Simulation summary

Calculations on an Au atom occupying a Cd lattice site (site 1 of 4) in Cd4S5SeZn2 (space group P3m1) (site fraction 1/12) with r²SCAN yield a unit cell dimension a of 4.031 Å, a c-axis length of 20.25 Å, a mean distance between the dopant and its 4 nearest neighbours of 2.532 Å and an atomic volume change ΔΩ/Ω0 of -0.845 %.
Calculations on ZrSnO4 (space group C2/c) with DFT-LDA yield a calculated smallest direct gap of 3.459 eV.